Simulation summary

compound, system, method, remark, Bader charge on the Rh atom [e], spin moment of the whole cell (N↑ − N↓) [Bohr magnetons]
an extra Rh atom in amorphous Zr2Al2O7, "charge -1, mean over cells' lowest sites", r²SCAN, a learned potential made the glass, -0.41, 0.0